When ruthenium self-diffusion along the symmetric [1-100] tilt grain boundary on the (11-21) plane in hcp Ru is calculated with RPBE (remark: the same calculation in r2SCAN missed its lab check), the migration barrier of the Ru vacancy (along [1-100]) is 1.05 eV, the migration barrier of the Ru vacancy (along [11-2-6]) is 1.15 eV, the migration barrier of the Ru self-interstitial (along [1-100]) is 0.40 eV and the migration barrier of the Ru self-interstitial (along [11-2-6]) is 0.40 eV.